Q: What does LDA on r2SCAN+rVV10 geometries give for a polar o-phase (Pca21) Hf0.5Zr0.5O2 (101) film with 6 layers of metal ions and vacuum on both sides (adsorbed OH⁻/H⁺ pairs at 1 per 37 Å² (anion on the positive face, cation on the negative), alternately stacked Hf and Zr planes, polar direction parallel to c) (remark: not checked against measurements)?
A: The surface energy (mean of both faces, relative to the crystal and free H2O at 0 K) is 1.36 J/m², the energy relative to the bulk monoclinic (P21/c) phase and free H2O at 0 K is 563.1 meV per cation, the energy of the crystal that it was cut from relative to the bulk monoclinic (P21/c) phase is 43.3 meV per cation and the energy change from the bare film (per pair of charges put on the faces, taking up H2O, negative if favorable) is -3.406 eV.

Q: What does PBEsol on r2SCAN+rVV10 geometries give for an unsupported 8-cation-layer HfO2 (112) slab cleaved from the tetragonal P42/nmc phase (indexed to lattice parameters 3.6, 3.6 and 5.2 Å, peroxo groups on both faces, from 3 added O per 36 Å² cell on each) (remark: not checked against measurements; it may have no barrier to the lower form; only metastable)?
A: The surface energy (mean of both faces, relative to the crystal and free O2 at 0 K) is 1.96 J/m², the energy relative to the bulk monoclinic (P21/c) phase and free O2 at 0 K is 692.1 meV per cation, the energy change from the bare film (per O added as a peroxide, taking up O2, negative if favorable) is 0.197 eV and the magnitude of the difference between its faces' vacuum levels is 0.00 eV.

Task: estimate the LDA on r2SCAN+rVV10 geometries result for an M-phase (P21/c) ZrO2 (111) film with 5 layers of metal ions and vacuum on both sides (3 H2O(ads) per side per cell, cell area 49 Å²) (remark: the same calculation in r2SCAN+rVV10 missed its lab check).
Answer: surface energy (mean of both faces, relative to the crystal and free H2O at 0 K) -0.20 J/m² and energy change from the bare film (per H2O taken up, negative if favorable) -1.763 eV